Calculated properties

TaNiP2 (Pnma) (r2SCAN structure, axes b < a < c) was studied in r²SCAN + SOC + Boltzmann transport with a constant relaxation time (remark: the same calculation in r2SCAN missed its lab check on Hall coefficients for a constant mean free path), where its ordinary Hall coefficient for B ∥ a and ωcτ ≪ 1 at 295 K (RH < 0 for electrons) equals 9.85 ×10⁻¹⁰ m³/C, its ordinary RH at 295 K (H ∥ b, low-field limit, negative if electron-like) equals 3.90 ×10⁻¹⁰ m³/C, its ordinary part of the weak-field Hall coefficient at 295 K for H//c (RH < 0 if electron-like) equals 0.858 ×10⁻¹⁰ m³/C and its ordinary Hall effect (OHE) coefficient averaged over orientations at 295 K (weak field, negative for electrons) equals 4.87 ×10⁻¹⁰ m³/C.
CuLi₂As (P6₃/mmc) (r²SCAN geometry) was studied in r²SCAN + SOC + Boltzmann transport with a constant mean free path (remark: the same calculation in r2SCAN missed its lab check; so anisotropic that a polycrystal's value can lie far from the mean), where its ordinary Hall coefficient for B ∥ a and ωcτ ≪ 1 at 295 K (RH < 0 for electrons) equals -35.0 ×10⁻¹⁰ m³/C, its ordinary part of the weak-field Hall coefficient at 295 K for H//c (RH < 0 if electron-like) equals 54.5 ×10⁻¹⁰ m³/C and its ordinary Hall effect (OHE) coefficient averaged over orientations at 295 K (weak field, negative for electrons) equals -5.18 ×10⁻¹⁰ m³/C.
Ga₂MgSc₂ (P4/mbm) (r²SCAN geometry) was studied in PBEsol + Boltzmann transport with a constant mean free path (remark: the same calculation in r2SCAN missed its lab check), where its ordinary Hall coefficient for B ∥ a and ωcτ ≪ 1 at 295 K (RH < 0 for electrons) equals 3.23 ×10⁻¹⁰ m³/C, its ordinary part of the weak-field Hall coefficient at 295 K for H//c (RH < 0 if electron-like) equals -4.44 ×10⁻¹⁰ m³/C and its ordinary Hall effect (OHE) coefficient averaged over orientations at 295 K (weak field, negative for electrons) equals 0.675 ×10⁻¹⁰ m³/C.
Ga₆Y (P4/nbm) (r²SCAN geometry) was studied in PBEsol + Boltzmann transport with a constant mean free path (remark: the same calculation in r2SCAN missed its lab check; so anisotropic that a polycrystal's value can lie far from the mean), where its ordinary Hall coefficient for B ∥ a and ωcτ ≪ 1 at 295 K (RH < 0 for electrons) equals -3.93 ×10⁻¹⁰ m³/C, its ordinary part of the weak-field Hall coefficient at 295 K for H//c (RH < 0 if electron-like) equals 0.509 ×10⁻¹⁰ m³/C and its ordinary Hall effect (OHE) coefficient averaged over orientations at 295 K (weak field, negative for electrons) equals -2.45 ×10⁻¹⁰ m³/C.
Within r²SCAN + Boltzmann transport with a constant mean free path, Y5S7 (C2/m) (r2SCAN structure, axes b < c < a) (remark: this method missed its lab check; a component's sign depends on the scattering that is assumed; so anisotropic that a polycrystal's value can lie far from the mean) is found to have an ordinary Hall effect (OHE) coefficient averaged over orientations at 295 K (weak field, negative for electrons) of -3.68 ×10⁻¹⁰ m³/C.
Within PBEsol + Boltzmann transport with a constant mean free path, LiPt3B (P-62m) (r2SCAN structure) (remark: the same calculation in r2SCAN missed its lab check; so anisotropic that a polycrystal's value can lie far from the mean) is found to have an ordinary Hall coefficient for B ∥ a and ωcτ ≪ 1 at 295 K (RH < 0 for electrons) of 0.657 ×10⁻¹⁰ m³/C, an ordinary part of the weak-field Hall coefficient at 295 K for H//c (RH < 0 if electron-like) of -0.558 ×10⁻¹⁰ m³/C and an ordinary Hall effect (OHE) coefficient averaged over orientations at 295 K (weak field, negative for electrons) of 0.252 ×10⁻¹⁰ m³/C.
Within PBEsol + Boltzmann transport with a constant mean free path, Ni₂CaSi₂ (I4/mmm) (r²SCAN geometry) (remark: the same calculation in r2SCAN missed its lab check) is found to have an ordinary Hall coefficient for B ∥ a and ωcτ ≪ 1 at 295 K (RH < 0 for electrons) of 0.183 ×10⁻¹⁰ m³/C, an ordinary part of the weak-field Hall coefficient at 295 K for H//c (RH < 0 if electron-like) of 0.973 ×10⁻¹⁰ m³/C and an ordinary Hall effect (OHE) coefficient averaged over orientations at 295 K (weak field, negative for electrons) of 0.446 ×10⁻¹⁰ m³/C.
ZnPd₅P (P4/mmm) (r²SCAN geometry) was studied in PBEsol + Boltzmann transport with a constant relaxation time (remark: the same calculation in r2SCAN missed its lab check on Hall coefficients for a constant mean free path), where its ordinary Hall coefficient for B ∥ a and ωcτ ≪ 1 at 295 K (RH < 0 for electrons) equals 1.52 ×10⁻¹⁰ m³/C, its ordinary part of the weak-field Hall coefficient at 295 K for H//c (RH < 0 if electron-like) equals -2.12 ×10⁻¹⁰ m³/C and its ordinary Hall effect (OHE) coefficient averaged over orientations at 295 K (weak field, negative for electrons) equals 0.310 ×10⁻¹⁰ m³/C.
Within LAK + Boltzmann transport with a constant mean free path, CaPdPb (P-62m) (r2SCAN structure) (remark: the same calculation in r2SCAN missed its lab check) is found to have an ordinary Hall coefficient for B ∥ a and ωcτ ≪ 1 at 295 K (RH < 0 for electrons) of 2.93 ×10⁻¹⁰ m³/C, an ordinary part of the weak-field Hall coefficient at 295 K for H//c (RH < 0 if electron-like) of 8.63 ×10⁻¹⁰ m³/C and an ordinary Hall effect (OHE) coefficient averaged over orientations at 295 K (weak field, negative for electrons) of 4.83 ×10⁻¹⁰ m³/C.
Within PBEsol + Boltzmann transport with a constant mean free path, Ga₁₂PtY₄ (Im-3m) (r²SCAN geometry) (remark: the same calculation in r2SCAN missed its lab check) is found to have a 295 K ordinary Hall coeff. (low field, − for electrons, + for holes) of 4.97 ×10⁻¹⁰ m³/C.
Within HSE06 + Boltzmann transport with a constant mean free path, Ir₄MgBa₂Ge₄ (Cmcm) (at the r2SCAN equilibrium geometry, lattice constants ordered b < a < c) (remark: the same calculation in r2SCAN missed its lab check; a component's sign depends on the scattering that is assumed; so anisotropic that a polycrystal's value can lie far from the mean) is found to have an ordinary Hall coefficient for B ∥ a and ωcτ ≪ 1 at 295 K (RH < 0 for electrons) of 5.75 ×10⁻¹⁰ m³/C, an ordinary RH at 295 K (H ∥ b, low-field limit, negative if electron-like) of 9.46 ×10⁻¹⁰ m³/C, an ordinary part of the weak-field Hall coefficient at 295 K for H//c (RH < 0 if electron-like) of 11.3 ×10⁻¹⁰ m³/C and an ordinary Hall effect (OHE) coefficient averaged over orientations at 295 K (weak field, negative for electrons) of 8.84 ×10⁻¹⁰ m³/C.
Pt₅Ca (P6/mmm) (r²SCAN geometry) was studied in LAK + Boltzmann transport with a constant mean free path (remark: the same calculation in r2SCAN missed its lab check; the mean Hall coefficient's sign depends on the scattering that is assumed), where its ordinary Hall coefficient for B ∥ a and ωcτ ≪ 1 at 295 K (RH < 0 for electrons) equals -2.22 ×10⁻¹⁰ m³/C, its ordinary part of the weak-field Hall coefficient at 295 K for H//c (RH < 0 if electron-like) equals -0.518 ×10⁻¹⁰ m³/C and its ordinary Hall effect (OHE) coefficient averaged over orientations at 295 K (weak field, negative for electrons) equals -1.66 ×10⁻¹⁰ m³/C.
cubic perovskite NbSrO₃ (r²SCAN geometry) was studied in r²SCAN + Boltzmann transport with a constant mean free path (remark: this method missed its lab check), where its 295 K ordinary Hall coeff. (low field, − for electrons, + for holes) equals -3.09 ×10⁻¹⁰ m³/C.
In₃Cs₂ (I4/mmm) (r²SCAN geometry) was studied in PBEsol + Boltzmann transport with a constant mean free path (remark: the same calculation in r2SCAN missed its lab check; its Fermi surface is small, so slight doping could change this greatly; it has a gap, or nearly one, in some functional, so may be no metal; the mean Hall coefficient's sign depends on the scattering that is assumed; may not be converged; so anisotropic that a polycrystal's value can lie far from the mean), where its ordinary Hall coefficient for B ∥ a and ωcτ ≪ 1 at 295 K (RH < 0 for electrons) equals 25.3 ×10⁻¹⁰ m³/C, its ordinary part of the weak-field Hall coefficient at 295 K for H//c (RH < 0 if electron-like) equals -42.7 ×10⁻¹⁰ m³/C and its ordinary Hall effect (OHE) coefficient averaged over orientations at 295 K (weak field, negative for electrons) equals 2.63 ×10⁻¹⁰ m³/C.
Zr3In (Pm-3m) (r2SCAN structure) was studied in HSE06 + Boltzmann transport with a constant mean free path (remark: the same calculation in r2SCAN missed its lab check), where its 295 K ordinary Hall coeff. (low field, − for electrons, + for holes) equals 4.11 ×10⁻¹⁰ m³/C.
ZnAg₂Mg (Fm-3m) was studied in r²SCAN + Boltzmann transport with electron-phonon scattering (remark: this method missed its lab check on Hall coefficients for a constant mean free path), where its 295 K ordinary Hall coeff. (low field, − for electrons, + for holes) equals 0.281 ×10⁻¹⁰ m³/C and its phonon-limited Hall mobility μH at 295 K equals 5.9 cm2/V·s.
Rh₂LiSi₂ (P4/mbm) (r²SCAN geometry) was studied in r²SCAN + Boltzmann transport with a constant relaxation time (remark: this method missed its lab check on Hall coefficients for a constant mean free path; the mean Hall coefficient's sign depends on the scattering that is assumed), where its ordinary Hall coefficient for B ∥ a and ωcτ ≪ 1 at 295 K (RH < 0 for electrons) equals 0.632 ×10⁻¹⁰ m³/C, its ordinary part of the weak-field Hall coefficient at 295 K for H//c (RH < 0 if electron-like) equals -6.34 ×10⁻¹⁰ m³/C and its ordinary Hall effect (OHE) coefficient averaged over orientations at 295 K (weak field, negative for electrons) equals -1.69 ×10⁻¹⁰ m³/C.
silver bismuthate (AgBiO₃) (R-3) (r²SCAN geometry) was studied in r²SCAN + Boltzmann transport with a constant mean free path (remark: this method missed its lab check; its Fermi surface is small, so slight doping could change this greatly), where its ordinary Hall coefficient for B ∥ a and ωcτ ≪ 1 at 295 K (RH < 0 for electrons) equals -10.3 ×10⁻¹⁰ m³/C, its ordinary part of the weak-field Hall coefficient at 295 K for H//c (RH < 0 if electron-like) equals -113 ×10⁻¹⁰ m³/C and its ordinary Hall effect (OHE) coefficient averaged over orientations at 295 K (weak field, negative for electrons) equals -44.5 ×10⁻¹⁰ m³/C.
δ-gallium (R-3m) (r²SCAN geometry) was studied in r²SCAN + SOC + Boltzmann transport with a constant mean free path (remark: the same calculation in r2SCAN missed its lab check; the mean Hall coefficient's sign depends on the scattering that is assumed), where its ordinary Hall coefficient for B ∥ a and ωcτ ≪ 1 at 295 K (RH < 0 for electrons) equals -0.367 ×10⁻¹⁰ m³/C, its ordinary part of the weak-field Hall coefficient at 295 K for H//c (RH < 0 if electron-like) equals -0.879 ×10⁻¹⁰ m³/C and its ordinary Hall effect (OHE) coefficient averaged over orientations at 295 K (weak field, negative for electrons) equals -0.538 ×10⁻¹⁰ m³/C.
Within LAK + Boltzmann transport with a constant mean free path, Pd₁₅P₂ (R-3) (r²SCAN geometry) (remark: the same calculation in r2SCAN missed its lab check; the mean Hall coefficient's sign depends on the scattering that is assumed) is found to have an ordinary Hall coefficient for B ∥ a and ωcτ ≪ 1 at 295 K (RH < 0 for electrons) of 0.766 ×10⁻¹⁰ m³/C, an ordinary part of the weak-field Hall coefficient at 295 K for H//c (RH < 0 if electron-like) of -0.696 ×10⁻¹⁰ m³/C and an ordinary Hall effect (OHE) coefficient averaged over orientations at 295 K (weak field, negative for electrons) of 0.279 ×10⁻¹⁰ m³/C.
Within r²SCAN + Boltzmann transport with a constant mean free path, LaPt2Ge2 (P21/c) (r2SCAN structure, axes b < c < a) (remark: this method missed its lab check; the bands' parts of the mean Hall coefficient nearly cancel, so unequal scattering could change even its sign; so anisotropic that a polycrystal's value can lie far from the mean) is found to have an ordinary Hall effect (OHE) coefficient averaged over orientations at 295 K (weak field, negative for electrons) of 0.849 ×10⁻¹⁰ m³/C.
Sn₄Sr (Cmcm) (DFT-r2SCAN optimised structure, a0 < c0 < b0) was studied in LAK + Boltzmann transport with a constant relaxation time (remark: the same calculation in r2SCAN missed its lab check on Hall coefficients for a constant mean free path), where its ordinary Hall coefficient for B ∥ a and ωcτ ≪ 1 at 295 K (RH < 0 for electrons) equals 0.954 ×10⁻¹⁰ m³/C, its ordinary RH at 295 K (H ∥ b, low-field limit, negative if electron-like) equals 1.54 ×10⁻¹⁰ m³/C, its ordinary part of the weak-field Hall coefficient at 295 K for H//c (RH < 0 if electron-like) equals -0.710 ×10⁻¹⁰ m³/C and its ordinary Hall effect (OHE) coefficient averaged over orientations at 295 K (weak field, negative for electrons) equals 0.594 ×10⁻¹⁰ m³/C.
Within PBEsol + Boltzmann transport with a constant relaxation time, potassium metal (K) (Fm-3m) (r²SCAN geometry) (remark: the same calculation in r2SCAN missed its lab check on Hall coefficients for a constant mean free path) is found to have a 295 K ordinary Hall coeff. (low field, − for electrons, + for holes) of -4.80 ×10⁻¹⁰ m³/C.
Within LAK + Boltzmann transport with a constant relaxation time, ZrGeSb (P4/nmm) (r²SCAN geometry) (remark: the same calculation in r2SCAN missed its lab check on Hall coefficients for a constant mean free path; a component's sign depends on the scattering that is assumed; so anisotropic that a polycrystal's value can lie far from the mean) is found to have an ordinary Hall coefficient for B ∥ a and ωcτ ≪ 1 at 295 K (RH < 0 for electrons) of -1.06 ×10⁻¹⁰ m³/C, an ordinary part of the weak-field Hall coefficient at 295 K for H//c (RH < 0 if electron-like) of 2.68 ×10⁻¹⁰ m³/C and an ordinary Hall effect (OHE) coefficient averaged over orientations at 295 K (weak field, negative for electrons) of 0.186 ×10⁻¹⁰ m³/C.
Within r²SCAN + Boltzmann transport with a constant relaxation time, Pd₇Se₂ (P2₁/c) (at the r2SCAN equilibrium geometry, lattice constants ordered b < a < c) (remark: this method missed its lab check on Hall coefficients for a constant mean free path; the mean Hall coefficient's sign depends on the scattering that is assumed) is found to have an ordinary Hall effect (OHE) coefficient averaged over orientations at 295 K (weak field, negative for electrons) of 1.19 ×10⁻¹⁰ m³/C.
Cu₂YSi₂ (I4/mmm) (r²SCAN geometry) was studied in r²SCAN + Boltzmann transport with a constant mean free path (remark: this method missed its lab check), where its ordinary Hall coefficient for B ∥ a and ωcτ ≪ 1 at 295 K (RH < 0 for electrons) equals 3.72 ×10⁻¹⁰ m³/C, its ordinary part of the weak-field Hall coefficient at 295 K for H//c (RH < 0 if electron-like) equals 2.44 ×10⁻¹⁰ m³/C and its ordinary Hall effect (OHE) coefficient averaged over orientations at 295 K (weak field, negative for electrons) equals 3.29 ×10⁻¹⁰ m³/C.
SnRhY (P-62m) (r²SCAN geometry) was studied in LAK + Boltzmann transport with a constant mean free path (remark: the same calculation in r2SCAN missed its lab check; a component's sign depends on the scattering that is assumed; so anisotropic that a polycrystal's value can lie far from the mean), where its ordinary Hall coefficient for B ∥ a and ωcτ ≪ 1 at 295 K (RH < 0 for electrons) equals 0.129 ×10⁻¹⁰ m³/C, its ordinary part of the weak-field Hall coefficient at 295 K for H//c (RH < 0 if electron-like) equals 10.4 ×10⁻¹⁰ m³/C and its ordinary Hall effect (OHE) coefficient averaged over orientations at 295 K (weak field, negative for electrons) equals 3.56 ×10⁻¹⁰ m³/C.
RhNiP (P4/nmm) (r²SCAN geometry) was studied in HSE06 + Boltzmann transport with a constant relaxation time (remark: the same calculation in r2SCAN missed its lab check on Hall coefficients for a constant mean free path; a component's sign depends on the scattering that is assumed), where its ordinary Hall coefficient for B ∥ a and ωcτ ≪ 1 at 295 K (RH < 0 for electrons) equals -0.441 ×10⁻¹⁰ m³/C, its ordinary part of the weak-field Hall coefficient at 295 K for H//c (RH < 0 if electron-like) equals 6.45 ×10⁻¹⁰ m³/C and its ordinary Hall effect (OHE) coefficient averaged over orientations at 295 K (weak field, negative for electrons) equals 1.86 ×10⁻¹⁰ m³/C.
Within r²SCAN + SOC + Boltzmann transport with a constant relaxation time, GaPt₂ (Pmma) (r2SCAN-relaxed structure, b < c < a) (remark: the same calculation in r2SCAN missed its lab check on Hall coefficients for a constant mean free path) is found to have an ordinary Hall coefficient for B ∥ a and ωcτ ≪ 1 at 295 K (RH < 0 for electrons) of -18.5 ×10⁻¹⁰ m³/C, an ordinary RH at 295 K (H ∥ b, low-field limit, negative if electron-like) of -26.0 ×10⁻¹⁰ m³/C, an ordinary part of the weak-field Hall coefficient at 295 K for H//c (RH < 0 if electron-like) of 6.82 ×10⁻¹⁰ m³/C and an ordinary Hall effect (OHE) coefficient averaged over orientations at 295 K (weak field, negative for electrons) of -12.6 ×10⁻¹⁰ m³/C.
LiMg2Tl (Fm-3m) (r2SCAN structure) was studied in r²SCAN + SOC + Boltzmann transport with a constant mean free path (remark: the same calculation in r2SCAN missed its lab check; the lattice has imaginary phonons at 295 K in one or more functionals), where its 295 K ordinary Hall coeff. (low field, − for electrons, + for holes) equals -2.75 ×10⁻¹⁰ m³/C.
Within LAK + Boltzmann transport with a constant mean free path, A15 SnMo₃ (Pm-3n) (r²SCAN geometry) (remark: the same calculation in r2SCAN missed its lab check; the mean Hall coefficient's sign depends on the scattering that is assumed) is found to have a 295 K ordinary Hall coeff. (low field, − for electrons, + for holes) of -0.104 ×10⁻¹⁰ m³/C.
Within PBEsol + Boltzmann transport with a constant relaxation time, Heusler InPd₂Lu (r²SCAN geometry) (remark: the same calculation in r2SCAN missed its lab check on Hall coefficients for a constant mean free path; the mean Hall coefficient's sign depends on the scattering that is assumed) is found to have a 295 K ordinary Hall coeff. (low field, − for electrons, + for holes) of 0.001 ×10⁻¹⁰ m³/C.